DFT (r2SCAN) gives Mn3Zn2N (P4132) an absolute value of eQV_zz/h at the zinc nucleus of 2.30 MHz, a highest ν_NQR(Zn) of 0.685 MHz, a V_zz at the N nucleus of 0.83 ×10²¹ V/m², a quadrupole asymmetry parameter for nitrogen of 0.75, an absolute value of eQV_zz/h at the nitrogen nucleus of 0.413 MHz and a highest ν_NQR(N) of 0.387 MHz.
DFT (r2SCAN) predicts that ZrNiAs (P63/mmc) has an absolute value of eQV_zz/h at the arsenic nucleus of 14.0 MHz and a highest ν_NQR(As) of 6.98 MHz.
DFT (r2SCAN) predicts that SrAg2SiSe2S2 (C2) has an absolute value of eQV_zz/h at the sulfur nucleus of 16.1 MHz and a highest ν_NQR(S) of 8.59 MHz.
DFT (r2SCAN) gives Bi2ZnPtO6 (P21/c, monoclinic) an absolute value of eQV_zz/h at the zinc nucleus of 7.83 MHz and a highest ν_NQR(Zn) of 2.08 MHz.
DFT (r2SCAN) gives CaLa2Pd (Pnma, orthorhombic) an absolute value of eQV_zz/h at the lanthanum nucleus of 22.4 MHz, a highest ν_NQR(La) of 4.29 MHz, a V_zz at the Pd nucleus of 10.6 ×10²¹ V/m², a quadrupole asymmetry parameter for palladium of 0.56, an absolute value of eQV_zz/h at the palladium nucleus of 170 MHz and a highest ν_NQR(Pd) of 48.2 MHz.
DFT (r2SCAN) gives La5CoGa2 (Pbam, orthorhombic) an absolute value of eQV_zz/h at the gallium nucleus of 9.11 MHz and a highest ν_NQR(Ga) of 4.90 MHz.
r2SCAN+rVV10 predicts that C6H6NBr (P21/m) has an absolute value of eQV_zz/h at the bromine nucleus of 523 MHz and a highest ν_NQR(Br) of 262 MHz.
r2SCAN+U gives BaNi(SeO3)2 (Pnma, orthorhombic) an absolute value of eQV_zz/h at the nickel nucleus of 3.54 MHz and a highest ν_NQR(Ni) of 1.83 MHz.